Calculated properties

Calculations on PH3(ads) on Si-terminated MoSi2(112), tetragonal phase with detailed balance with unit sticking on optB88-vdW//rev-vdW-DF2 (remark: the same calculation in rev-vdW-DF2 missed its lab check on binding energies) yield a log10 of the rate constant for desorption in s⁻¹ at 200 °C of 9.7, a log10 of the rate constant for desorption in s⁻¹ at 300 °C of 10.6 and a log10 of the rate constant for desorption in s⁻¹ at 400 °C of 11.2. Calculations on the V_{Si}–B_{Si} pair in 4H-SiC (minimum-energy geometry along the jump path) with HSE06 (remark: a rival form or path lies close; the pair may not be bound; not checked against measurements) yield a V_rel (q = -2, EF = VBM) of -3.4 Å^3 and a ΔV_rel (q = -2, EF = EC) of -4.2 Å^3.